First-principles data

Calculations on an adlayer of CH3C on Al/Ru-terminated RuAl(110) (1.01 nm² cell) with r2SCAN+rVV10//rev-vdW-DF2 (remark: not checked against measurements; the slab's lower magnetic state isn't used) yield an E<sub>f</sub> per adsorbate at 1.0 nm⁻² (average, referenced to CH<sub>4</sub>(g) and H<sub>2</sub>(g)) of 1.01 eV, an E<sub>f</sub> per adsorbate at 2.0 nm⁻² (average, referenced to CH<sub>4</sub>(g) and H<sub>2</sub>(g)) of 1.00 eV, an E<sub>f</sub> per adsorbate at 3.9 nm⁻² (average, referenced to CH<sub>4</sub>(g) and H<sub>2</sub>(g)) of 1.12 eV, an E<sub>f</sub> per adsorbate at 5.9 nm⁻² (average, referenced to CH<sub>4</sub>(g) and H<sub>2</sub>(g)) of 1.32 eV, an E<sub>f</sub> per adsorbate at 6.9 nm⁻² (average, referenced to CH<sub>4</sub>(g) and H<sub>2</sub>(g)) of 1.40 eV and an E<sub>f</sub> per adsorbate at 7.9 nm⁻² (average, referenced to CH<sub>4</sub>(g) and H<sub>2</sub>(g)) of 1.47 eV.